Calculations on Ti2VO5 (C2/c) with r2SCAN+U with independent particles and r2SCAN+U's gap yield a difference in optical absorption threshold between polarizations of 0.13 eV, an independent-particle electronic dielectric constant of 10.30, an absorption coefficient at 589 nm of 14.75 per μm and a theoretical maximum solar cell efficiency for a film 50 nm thick of 12.3 %. Calculations on Bi2SeS2 (R-3m, rhombohedral) with r2SCAN with independent particles and HSE06's gap yield a difference in optical absorption threshold between polarizations of 0.07 eV, an independent-particle electronic dielectric constant of 11.59, a theoretical maximum solar cell efficiency for a film 500 nm thick of 15.4 % and an absorption coefficient at 589 nm of 0.57 per μm. Calculations on R-phase BiFeO3 (gap: G0W0, wavelength: 193, thickness: 500) with r2SCAN with independent particles and G0W0's gap yield a difference in optical absorption threshold between polarizations of 0.04 eV, an absorption coefficient at 193 nm of 99.245 per μm, a theoretical maximum solar cell efficiency for a film 500 nm thick of 4.7 %, an independent-particle electronic dielectric constant of 6.60 and an Abbe value of 8.6. Calculations on Mg2ZnTe3 (Cc, monoclinic) (gap: HSE06, wavelength: 440, thickness: 500) with r2SCAN with independent particles and HSE06's gap yield a difference in optical absorption threshold between polarizations of 0.02 eV, an absorption coefficient at 440 nm of 0.00 per μm, a theoretical maximum solar cell efficiency for a film 500 nm thick of 5.8 %, an independent-particle electronic dielectric constant of 5.79 and an Abbe value of 9.65.